First-principles data

[r²SCAN+rVV10] bare Mo(110), 1-hexene adsorbed, 1.12 nm² cell: shortest adsorbate–surface C–Mo distance (C of the adsorbate, Mo of the surface) = 2.18 Å, Δd/d0 of the molecule's most elongated C-C bond upon adsorption = 14 %, net molecular charge in the adsorbed state (Bader partitioning) = -0.88 e